First-principles data

At the r²SCAN level, MgHf3N4 (space group I4/mmm, No. 139) shows a formation energy per atom of -1.81 eV per atom.

At the r²SCAN level, Nd8BiO4(AsO4)7 (space group P1, No. 1) (window: 550 720) shows a frequency of the strongest IR mode between 550 and 720 cm⁻¹ of 660 cm-1, an IR intensity of the strongest mode between 550 and 720 cm⁻¹ of 697 km/mol per formula unit, a total IR intensity per unit volume between 550 and 720 cm⁻¹ of 2.58 km/mol per Å³, an IR intensity ratio I_max(550–720 cm⁻¹)/I_total(full spectrum) of 2 % and a highest Γ-point phonon frequency without LO–TO splitting of 905 cm-1.

At the r²SCAN level, He in an interstitial position in Sc2ZrTa2C4 (space group R-3m, No. 166) shows an E_b of one added He atom of -1.83 eV, an effective volume of one added helium atom of 4.7 Å3 and a difference in total cell magnetic moment (with minus without one interstitial He atom) of 0.00 Bohr magnetons.

At the r2SCAN+rVV10 level, Ca3AuI5 (space group P-3m1, No. 164) shows a D_calc of 4.68 g/cm3, a decomposition energy (negative if stable) of 55 meV per atom and a cohesion energy of 3.58 eV per atom.